{"compound": "Ca3MgTe4", "space_group": "Pm-3m", "method": "r²SCAN+rVV10", "volume [Å³/atom]": 30.7}